compound	space group	system	functional	result
S₄Se₄Sn₃Ta	Pm, #6	-	N12	density of states within about 0.4 eV of the Fermi level 0.233 states/eV per atom
CsCl-type AlY	-	Al_Y⁰, supercell size: 32 atoms	r²SCAN	density of states within about 0.4 eV of the Fermi level 0.411 states/eV per atom
PtSnY	P31m, #157	-	DFT-LDA	density of states within about 0.4 eV of the Fermi level 0.371 states/eV per atom
Cu₈GaSi₂	Immm, #71	-	HSE	density of states within about 0.4 eV of the Fermi level 0.221 states/eV per atom
AgCl₃Cs	I4/mmm, #139	V_Ag⁰ (4-fold site), supercell size: 40 atoms	v2-sregTM	density of states within about 0.4 eV of the Fermi level 0.277 states/eV per atom
ordered Hf₀.₃₇₅Zr₀.₆₂₅N	R3̄m, #166	Bi_Zr (site 3 of 3), 1 in every 10 substituted	HSE	density of states within about 0.4 eV of the Fermi level 0.266 states/eV per atom
AlRu₂Sc₈	Cm, #8	Y_Sc (5-fold site), 1 in every 24 substituted	GGA-PBEsol	density of states within about 0.4 eV of the Fermi level 0.869 states/eV per atom
Ca₂HfP₃Pt₇	I4̄m2, #119	-	HSE	density of states within about 0.4 eV of the Fermi level 0.258 states/eV per atom
CoCN₂ (cobalt cyanamide)	P6₃/mmc, #194	V_N⁰, supercell size: 32 atoms	r2SCAN+rVV10	density of states within about 0.4 eV of the Fermi level 0.327 states/eV per atom; spin polarisation near the Fermi level 6.77 %; net spin moment of the cell 19.03 μB; largest spin moment on one atom 2.472 μB
LaN₂	I4/mmm, #139	C_N, C doping level: 6.25%	PBEsol+D3(BJ)	density of states within about 0.4 eV of the Fermi level 0.560 states/eV per atom
F₆NaRb₂Ru	Fm3̄m, #225	V_F⁰, supercell size: 30 atoms	r²SCAN	density of states within about 0.4 eV of the Fermi level 0.265 states/eV per atom; spin polarisation near the Fermi level -94.54 %; net spin moment of the cell 4 μB; largest spin moment on one atom 1.391 μB
BaPd2Al3	Cmcm	Au substituting for Pd, 1 in 8	optB88-vdW	density of states within about 0.4 eV of the Fermi level 0.434 states/eV per atom